Calculated properties

Crystal & System & Method & Remark & Result \\
\hline
the aqueous cleavage of the Si-H bond of SiH(SiH3)2-H (a cluster model of silicon) by HF2⁻ & 2 further explicit waters, etchant at 1 mol/L, associative path & ωB97M-V/SMD//B3LYP-D4 & this method missed its lab check & relative Gibbs energy of the pre-reactive complex (25 °C, separated reactants as zero) 29.2 kJ mol⁻¹; relative Gibbs energy of TS1 (Si-F formation, 25 °C, separated reactants taken as zero) 70.9 kJ mol⁻¹; free energy ΔG of the reaction intermediate referenced to infinitely separated reactants (adduct, 25 °C) 63.1 kJ mol⁻¹; ΔG(separated reactants → TS2) for Si–H bond cleavage with transfer of H at 25 °C 76.7 kJ mol⁻¹; relative Gibbs energy of the post-reaction complex (25 °C, separated reactants as zero) -50.5 kJ mol⁻¹ \\
gaseous Al(iBu)3 & name: triisobutylaluminium (TIBA) & ωB97M-V without VV10//ωB97X-D3(BJ) & - & dipole moment 0.13 D \\
amorphous SiO$_{2}$ surface with an OH density of 4.1 nm⁻² & (1-ethyl-1,4-cyclohexadiene)(ethylbenzene)ruthenium adsorbed on a full inhibitor layer of acetic acid (bound by AcOH + OH* → C2H3O2* + H2O; 3.4 per nm²), supercell area 1.45 nm², p$_{gas}$ = 10 Pa & transition-state theory on r2SCAN+rVV10 & not checked against measurements; one patch of a glass that a learned potential made; the slab has a lower form; with estimated vibrations & base-10 logarithm of the equilibrium fractional coverage of the intact adsorbate at 250 °C, without reactions -8.2 \\
indium zinc oxide (amorphous, 1 In per 1 Zn) & O atom (bonded to 4 In at 2.10 to 2.18 Å), defect-free, melt-quenched sample 2 & HSE06 on r2SCAN geometries & such values missed their lab check; a learned potential made the glass; the sign means little, as η is near 1 & nuclear quadrupole coupling constant C_Q of ¹⁷O 1.55 MHz \\